gaseous IrClBr2⁻, doublet, anion of: dibromochloroiridium by ωB97X-D3(BJ) (remark: a ground state's spin is unsure) => minimum Hirshfeld spin population on any Br atom -0.01, highest Hirshfeld spin population among the bromine atoms 0.08
diamond-cubic Ge, S<sub>Ge</sub>–O<sub>i</sub> complex, at the measured lattice, charge +2, atom: Ge with 1 O at 1.76 Å, 2 Ge at 2.44 Å and 1 S at 2.45 Å, 1.8 Å from the defect by r2SCAN ΔSCF (remark: such values missed their lab check; one k-point can split like atoms by about 0.3 eV; less sure, as charge may have moved towards the hole; it made Ge-O's shifts about four times too small) => E<sub>B</sub>(Ge 2p) − E<sub>B</sub>(Ge 2p, perfect crystal) 1.35 eV
zinc-blende GaP (F-43m), As on Ga's site, neutral, 1e20 defects/cm³ by r2SCAN + T-matrix and Boltzmann transport (remark: this method missed its lab check) => lattice thermal conductivity at room temperature with defect scattering from the mass difference only 103 W/mK, κ<sub>lat</sub> at room temperature with the defect modeled as a pure force-constant perturbation 27.7 W/mK
otherwise clean GaN(10-10) surface, reaction Cl* + H* → HCl(g) (recombinative desorption) at two bonded surface atoms (Ga-Cl and N-H), cell cross-section 1.32 nm² parallel to the surface by HSE06-D3(BJ)//r2SCAN+rVV10 (remark: not checked against measurements) => energy change of reaction, final state = separated products 3.26 eV
amorphous InGaO_x (In/Ga = 1/1), In atom (bonded to 6 O; 3.73 Å from the defect) at an O vacancy holding one H (charge -1; as H on metal; the missing O was bonded to 2 In and 1 Ga; nearest metals In at 1.8 Å, In at 2.1 Å, Ga at 2.1 Å, In at 3.7 Å and Ga at 3.7 Å) by HSE06 on r2SCAN geometries (remark: such values missed their lab check, which had only other elements; a learned potential made the glass; metals trap two of the electrons, and in HSE06 such forms are almost never as stable as charge +1) => nuclear quadrupole interaction constant C_Q(¹¹⁵In) 268 MHz
beta-Si<sub>3</sub>N<sub>4</sub>, Al<sub>Si</sub>, charge 0, spin 1/2, about Cs symmetry, nucleus: Si with 4 N at 1.72 to 1.77 Å, 1.77 Å from the atom with the most spin, mean of 2 alike by DD-PBE0 on HSE06 geometries => atomic spin population (Voronoi partitioning) 0.001 electrons
pair of neutral Se and Tl atoms in vacuum, lowest-energy electronic solution found, vs. two non-interacting atoms by scalar-relativistic CCSD(T) (remark: not checked against measurements; lacks spin-orbit coupling, which matters here) => pair potential V(r) at r = 1.1 Å 147.5 eV, pair potential V(r) at r = 1.2 Å 93.98 eV, pair potential V(r) at r = 1.3 Å 60.37 eV, pair potential V(r) at r = 1.4 Å 38.74 eV, pair potential V(r) at r = 1.5 Å 24.54 eV, pair potential V(r) at r = 1.6 Å 15.09 eV
SiO<sub>2</sub>(101) (α-cristobalite, 4.9 single silanols/nm²), reaction O-H* + AlMe2(OiPr) → O-AlMe2* + iPrOH (first ligand exchange), calculated in a cell of 1.63 square nanometers by HSE06-D3(BJ)//r2SCAN+rVV10 (remark: r2SCAN+rVV10 missed its lab check on barriers) => activation energy from the adsorbed state 0.26 eV, E(TS) − E(separated reactants) -1.35 eV, E<sub>a</sub>,rev (from adsorbed products) 0.82 eV, overall barrier for reaction and desorption, taken as the largest uphill energy difference from any earlier to any later state 1.31 eV